| Compound | Symmetry | System | Theory | Lowest energy to swap two atoms with a machine-learned force field (MLFF-optimized cells, not reoptimized by DFT) [eV] | ΔE of the lowest-energy other atomic arrangement vs. the reference crystal by machine-learning force field (minimal cells, or any cell if clearly more stable than the reference, MLFF-relaxed and not DFT-relaxed) [meV per atom] |
|---|---|---|---|---|---|
| Hf3Zr3PdBi2 | P-62m | pair: Hf Zr | a learned potential | 0.23 | 26 |
| SrPdSi3 | I4mm | pair: Pd Si | a learned potential | 0.47 | 64 |
| La5DyAl2 | Amm2 | pair: Dy La | a learned potential | -0.07 | -4 |